Computed values

Calculations on the gas-phase electron-impact dissociative ionization Al(SiH₃) + e⁻ → SiH₃⁺ + Al + 2e⁻ with PBE0-D3(BJ)//ωB97X-D3(BJ) (remark: not checked against measurements) yield a thermodynamic threshold (T = 0 K) of 10.58 eV.

With detailed balance with unit sticking on optB88-vdW//rev-vdW-DF2, we obtain for HCl on Al/Sc-terminated Al₃Sc(111) (remark: the same calculation in rev-vdW-DF2 missed its lab check on binding energies; some starts fell apart, so it may be short-lived) a log₁₀ of the desorption rate coefficient in s⁻¹ at 200 °C of 9.8, a log₁₀ of the desorption rate coefficient in s⁻¹ at 300 °C of 10.4 and a log₁₀ of the desorption rate coefficient in s⁻¹ at 400 °C of 10.8.

With HSE06 hybrid DFT, we obtain for substitutional antimony on the aluminum site (Sb(Al)) in alpha-alumina (charge -1, spin 1/2, about C3 symmetry, nucleus: Al with 6 O at 1.85 to 2.00 Å, 4.63 Å from the atom with the most spin, mean of 3 alike) (remark: the isotropic part lacks core polarization) a smallest-magnitude principal component of A(²⁷Al) of 4.86 MHz, an intermediate-magnitude principal value of the ²⁷Al hyperfine tensor of 5.02 MHz and an aluminum-27 A-tensor principal value with the largest magnitude of 6.55 MHz.

Calculations on the gas-phase reaction SiF3(OCH2CF3) → SiF3 + OCH2CF3 with CCSD(T)//PBE0-D3(BJ) (remark: not checked against measurements) yield a bond dissociation energy at 298 K (as an enthalpy) of 531.2 kJ/mol.

With ωB97M-V//ωB97X-D3(BJ), we obtain for the gas-phase dissociative electron attachment e⁻ + c-C4H2F4 → C4HF4 (SMILES FC1(F)[C]=CC1(F)F) + H⁻ (parent molecule: 3,3,4,4-tetrafluorocyclobutene) (remark: not checked against measurements) a thermodynamic threshold (T = 0 K) of 4.25 eV.

Calculations on Cl atom transfer from adsorbed CH₃Cl to the Al-terminated θ-CuAl₂(001) surface, leaving CH₃* with rev-vdW-DF2 (remark: this method missed its lab check) yield an ETS − EIS, with the adsorbed reactant as initial state of 0.46 eV and a transition-state energy relative to the gas-phase reactant of 0.14 eV.

With LAK on r2SCAN geometries, we obtain for a Ga atom (with a share of the trapped electrons; neighbours O at 1.87, 1.90 and 1.98 Å; nearest metal In at 2.75 Å; 1.54 Å from the defect) at an O vacancy (charge 0; the missing O was bonded to 1 In, 1 Ga and 1 Zn; nearest metals Ga at 1.5 Å, In at 1.7 Å, Zn at 2.0 Å, Ga at 3.1 Å and Zn at 3.5 Å) in amorphous 2:1:1 indium-gallium-zinc oxide (remark: such values missed their lab check; a learned potential made the glass) a C_Q (e²qQ/h) of ⁷¹Ga of 20.0 MHz and an EFG asymmetry parameter η of 0.62.

Calculations on the gas-phase dissociation Ru(EtCp)(CO) → Ru(CO) + EtCp with B2GP-PLYP-D3(BJ)//ωB97X-D3(BJ) (remark: not checked against measurements) yield a BDE at 0 K of 3.81 eV.